Computed values

[HSE] substitutional B on the C site near the SiO2/4H-SiC(11-20) interface, 2.2 Å into the 4H-SiC from interface 1 (remark: one site in one model; shallow levels aren't counted; includes a wider rearrangement of the stack): favoured charge state with the Fermi energy at the 4H-SiC VBM = 1 e, lowest-formation-energy charge state at the 4H-SiC conduction band minimum = -1 e